YFeF₆ [R-3] / r2SCAN+U / Li intercalation capacity: 101 mAh/g / average voltage V_ave on Li uptake: 3.11 V
NiV2O6 [C2/c] / derived from the filling of voids (a learned potential's choice of filling) / Li intercalation capacity: 102 mAh/g
AlVMoO₇ [Pnma] / r2SCAN / Li intercalation capacity: 46 mAh/g / average voltage V_ave on Li uptake: 2.54 V
NpNiGa₅ [P4/mmm] / derived from the filling of voids (a learned potential's choice of filling) / Li intercalation capacity: 41 mAh/g
Ca₂Mn₃O₈ [C2/m] / derived from the filling of voids (a learned potential's choice of filling) / Li intercalation capacity: 71 mAh/g
Mg₆MnO₈ [Fm-3m] / derived from the filling of voids (the only filling that fitted) / Li intercalation capacity: 80 mAh/g
CoCrO4 [Cmcm] / r2SCAN+U / Li intercalation capacity: 147 mAh/g / average voltage V_ave on Li uptake: 2.99 V
BaNiTeO₆ [P312], element: Li / derived from the filling of voids (a learned potential's choice of filling) / Li intercalation capacity: 63 mAh/g
NiInF₆ [C2], element: Li / derived from the filling of voids (a learned potential's choice of filling) / Li intercalation capacity: 91 mAh/g
zircon-type HoCrO₄ / r2SCAN+U / Li intercalation capacity: 47 mAh/g / average voltage V_ave on Li uptake: 2.48 V
CoRuF₆ [R-3] / r2SCAN+U / Li intercalation capacity: 95 mAh/g / average voltage V_ave on Li uptake: 3.51 V
CrAs₂O₇ [P2₁], element: Li / derived from the filling of voids (a learned potential's choice of filling) / Li intercalation capacity: 84 mAh/g
SrCo(BO₃)₂ [R-3], element: Li / derived from the filling of voids (a learned potential's choice of filling) / Li intercalation capacity: 99 mAh/g
YCu₅O₈Cl [Immm], element: Li / derived from the filling of voids (a learned potential's choice of filling) / Li intercalation capacity: 46 mAh/g
zircon-type LuCrO₄ / r2SCAN+U / Li intercalation capacity: 90 mAh/g / average voltage V_ave on Li uptake: 2.75 V